{"formula": "orthorhombic ZnNi₂ZrO₅", "sg": "Cmcm, No. 63", "xc": "r²SCAN+U", "formation energy [eV atom⁻¹]": -2.10}
{"formula": "orthorhombic SrHgNb₂O₇", "sg": "Imma, No. 74", "xc": "HSE", "formation energy [eV atom⁻¹]": -2.47}
{"formula": "tetragonal MgHg₄Se₅", "sg": "I4̄m2, No. 119", "xc": "r²SCAN+rVV10", "formation energy [eV atom⁻¹]": -0.47}
{"formula": "trigonal In₂Sn₂S₅", "sg": "P3̄m1, No. 164", "xc": "r²SCAN+rVV10", "formation energy [eV atom⁻¹]": -0.58}
{"formula": "rhombohedral Y₂VMoO₆", "sg": "R3, No. 146", "xc": "r²SCAN+U", "formation energy [eV atom⁻¹]": -3.07}
{"formula": "tetragonal ScGa₃O₃", "sg": "P4̄m2, No. 115", "xc": "r²SCAN", "formation energy [eV atom⁻¹]": -1.95}
{"formula": "trigonal ZrTi₃C₂", "sg": "P3̄m1, No. 164", "xc": "r²SCAN", "formation energy [eV atom⁻¹]": -0.67}
{"formula": "tetragonal ZnMnO₂", "sg": "I4̄2d, No. 122", "xc": "r²SCAN", "formation energy [eV atom⁻¹]": -1.75}
{"formula": "orthorhombic CoRuO₃", "sg": "Pmn2₁, No. 31", "xc": "r²SCAN+U", "formation energy [eV atom⁻¹]": -1.25}
{"formula": "cubic Fe₂IrBe", "sg": "F4̄3m, No. 216", "xc": "r²SCAN", "formation energy [eV atom⁻¹]": -0.20}
{"formula": "orthorhombic YCoAl₄", "sg": "Cmcm, No. 63", "xc": "r²SCAN", "formation energy [eV atom⁻¹]": -0.49}
{"formula": "trigonal Mo₂S₇", "sg": "P3, No. 143", "xc": "r²SCAN+rVV10", "formation energy [eV atom⁻¹]": -0.62}
{"formula": "rhombohedral Tl₆Se₂S", "sg": "R3̄, No. 148", "xc": "HSE06+D3", "formation energy [eV atom⁻¹]": -0.34}
{"formula": "triclinic HgWI₆", "sg": "P1̄, No. 2", "xc": "r²SCAN+rVV10", "formation energy [eV atom⁻¹]": -0.18}
{"formula": "CrNiSi", "sg": "Pnma", "xc": "GGA-PBEsol", "formation energy [eV atom⁻¹]": -0.41}
{"formula": "ScTcO4", "sg": "I41md", "xc": "r²SCAN", "formation energy [eV atom⁻¹]": -2.49}
{"formula": "orthorhombic CoNiIn₃", "sg": "C222, No. 21", "xc": "r²SCAN", "formation energy [eV atom⁻¹]": -0.07}
{"formula": "monoclinic Ba₃CS", "sg": "C2/m, No. 12", "xc": "r²SCAN", "formation energy [eV atom⁻¹]": -0.94}
{"formula": "monoclinic CoMoF₇", "sg": "P2₁/m, No. 11", "xc": "r²SCAN+U+rVV10", "formation energy [eV atom⁻¹]": -2.49}
{"formula": "hexagonal TaMoMn₄", "sg": "P6₃mc, No. 186", "xc": "r²SCAN", "formation energy [eV atom⁻¹]": -0.01}
{"formula": "tetragonal CoSnGe", "sg": "P4/nmm, No. 129", "xc": "r²SCAN", "formation energy [eV atom⁻¹]": 0.07}
{"formula": "rhombohedral Y₂Zn₂O₅", "sg": "R3̄m, No. 166", "xc": "r²SCAN", "formation energy [eV atom⁻¹]": -2.58}
{"formula": "monoclinic Sr₃YScAs₄", "sg": "Cm, No. 8", "xc": "r²SCAN", "formation energy [eV atom⁻¹]": -1.47}
{"formula": "ReIrAl4", "sg": "Cmmm", "xc": "r²SCAN", "formation energy [eV atom⁻¹]": -0.65}